DFT results

Calculations on Cs$_4$NaCuO$_2$Se (space group P4/mmm) with r2SCAN+rVV10 yield a distance to the next valence band of 0.00 eV.